First-principles data

Q: What does r2SCAN meta-GGA give for a-Hf<sub>0.62</sub>Si<sub>0.19</sub>Mg<sub>0.13</sub>Al<sub>0.06</sub>O<sub>1.23</sub>N<sub>0.41</sub> (remark: a learned potential made the glass)?
A: The static dielectric constant is 16.8.

Task: estimate the r2SCAN meta-GGA result for a-Ta<sub>2</sub>O<sub>5</sub>-Sc<sub>2</sub>O<sub>3</sub>-ZrO<sub>2</sub> (36.3 mol% Ta<sub>2</sub>O<sub>5</sub> and 25 mol% Sc<sub>2</sub>O<sub>3</sub>, balance ZrO<sub>2</sub>) (remark: a learned potential made the glass).
Answer: static dielectric constant 19.7

Q: What does r2SCAN meta-GGA give for Zr<sub>67</sub>Ni<sub>33</sub> metallic glass (remark: a learned potential made the glass)?
A: The density is 7.103 g/cm³, the mean coordination is 12.3, the mean bond length is 2.998 Å and the formation energy is -0.183 eV/atom.

Q: What does r²SCAN+rVV10 give for a-SiO<sub>2</sub>-SrO-MgO (39 mol% SrO and 9 mol% MgO, balance SiO<sub>2</sub>) (remark: a learned potential made the glass)?
A: The density is 3.475 g/cm³, the Young's modulus is 70.3 GPa, the mean coordination of the cations is 5.24, the mean bond length is 2.164 Å and the formation energy is -3.18 eV/atom.

Q: What does r2SCAN meta-GGA give for a-In<sub>0.79</sub>Sn<sub>0.21</sub>O<sub>1.605</sub> (remark: a learned potential made the glass)?
A: The static dielectric constant is 15.7.

Task: estimate the r²SCAN+rVV10 result for amorphous Ge6Se49Te45 (remark: a learned potential made the glass).
Answer: density 5.040 g/cm³, Young's modulus 16.7 GPa, mean coordination 2.30, mean bond length 2.598 Å and formation energy 0.0561 eV/atom

Task: estimate the r²SCAN with HSE06's shift result for amorphous Ge40As26Se34 (remark: a learned potential made the glass).
Answer: refractive index at 1550 nm 3.982

Q: What does r2SCAN meta-GGA give for a-Al<sub>2</sub>O<sub>3</sub>-HfO<sub>2</sub> (39.9 mol% Al<sub>2</sub>O<sub>3</sub>, balance HfO<sub>2</sub>) (remark: a learned potential made the glass)?
A: The static dielectric constant is 13.9.